Simulation summary

| compound | space group | theory | result |
|---|---|---|---|
| Y2MgPd2 | #127 | r2SCAN | average volume per atom 22.2 Å^3/atom |
| Sr2WO5 | Pna21 | r2SCAN, for one domain at 0 K | magnitude of the longitudinal piezoelectric coefficient d33 along c 21.8 pC/N |
| Sr2AlSbO6 | #123 | HSE06 | average volume per atom 11.9 Å^3/atom |
| NbOsSb | #216 | r2SCAN | average volume per atom 19.9 Å^3/atom |